DFT results

rev-vdW-DF2 on r2SCAN+rVV10 geometries run on a-SiN:H ([H] = 20 at.%, cell composition Si44N62H26), reaction Si-H + H2O → Si-OH + H2 of one molecule with one Si-H bond, scissile bond 1.48 Å, one site picked for low product energy, Si reaction center bound to 1 H and 3 N, departing H bound to 1 Si (remark: not checked against measurements; the glass is a bond-switching model) finished: pre-reactive complex energy relative to the separated reactants (free molecule and empty glass) = -0.65 eV
r2SCAN on r2SCAN+rVV10 geometries run on amorphous Hf2Si2O5N2, reaction Si-N + H2O → Si-OH + H-N of one molecule with one Si-N bond, at one 1.78 Å bond picked for a low transition state and for a low product, with the attacked Si bonded to 3 O and 1 N, and the leaving N to 3 Si at angles of 116° and 120° to the bond (remark: not checked against measurements; a learned potential made the glass; the search is unsure in glasses with a metal) finished: pre-reactive complex energy relative to the separated reactants (free molecule and empty glass) = -0.19 eV
r2SCAN+rVV10 run on a-SiOₓ (x = 1.75, Si40O70 model), reaction Si-O + NH3 → Si-NH2 + H-O of one molecule with one Si-O bond, attack on Si bonded to 3 O and 1 Si at one representative 1.63 Å bond, leaving O bonded to 2 Si, 147° bond angle at that O (remark: not checked against measurements; the glass is a bond-switching model; other bonds change too) finished: pre-reactive complex energy relative to the separated reactants (free molecule and empty glass) = -0.11 eV
PBE0-D3(BJ) on r2SCAN+rVV10 geometries run on OSG (SiCOH) with two methyl groups per three Si atoms (modeled as Si27C18O45H54), reaction Si-O + NH3 → Si-NH2 + H-O of one molecule with one Si-O bond, one representative site, d(Si–O) = 1.63 Å, ∠Si–O–Si = 148°, attacked Si bound to 3 O + 1 C, leaving O to 2 Si (remark: not checked against measurements; the glass is a bond-switching model) finished: pre-reactive complex energy relative to the separated reactants (free molecule and empty glass) = -0.16 eV
r2SCAN on r2SCAN+rVV10 geometries run on a-SiBCN containing 8 at.% H (Si28B24N54C8H10 cell), reaction Si-N + NH3 → Si-NH2 + H-N of one molecule with one Si-N bond, bond selected as typical, Si–N distance 1.75 Å, first shell of 4 N for the attacked Si and 3 Si for the leaving N, Si–N–Si angles involving the bond 99°, 125° (remark: not checked against measurements; the glass is a bond-switching model; this glass's gap and easiest reactions may be those of defects) finished: pre-reactive complex energy relative to the separated reactants (free molecule and empty glass) = -0.39 eV
PBE0-D3(BJ) on r2SCAN+rVV10 geometries run on amorphous-phase Si4O5N2, reaction Si-N + HF → Si-F + H-N of one molecule with one Si-N bond, N bound to 3 Si is displaced from Si with 2 O and 2 N ligands, at a single representative 1.73 Å bond forming Si–N–Si angles of 107° and 129° (remark: not checked against measurements; a learned potential made the glass) finished: pre-reactive complex energy relative to the separated reactants (free molecule and empty glass) = -0.35 eV
rev-vdW-DF2 on r2SCAN+rVV10 geometries run on amorphous fluorinated silicon oxide (SiOF) with 7 at.% fluorine (simulation cell Si36F8O68), reaction Si-F + NH3 → Si-NH2 + HF of one molecule with one Si-F bond, at one 1.58 Å bond picked for a low transition state, with the attacked Si bonded to F at 1.58, O at 1.60, O at 1.61 and O at 1.62 Å, and the leaving F to Si at 1.58 Å, the 1st of 2 such (remark: not checked against measurements; the glass is a bond-switching model) finished: pre-reactive complex energy relative to the separated reactants (free molecule and empty glass) = -0.14 eV
r2SCAN on r2SCAN+rVV10 geometries run on amorphous carbon-doped silicon oxide (SiCOH) with a methyl/Si molar ratio of unity (represented by Si22C22O33H66), reaction Si-CH3 + NH3 → Si-NH2 + CH4 of one molecule with one Si-CH3 bond, for one 1.84 Å Si–C bond selected for low product energy, attacked Si coordinated by 3 O and 1 C, leaving C by 3 H and 1 Si, at 110°, 112° and 112° to the breaking bond (remark: not checked against measurements; the glass is a bond-switching model) finished: pre-reactive complex energy relative to the separated reactants (free molecule and empty glass) = -0.11 eV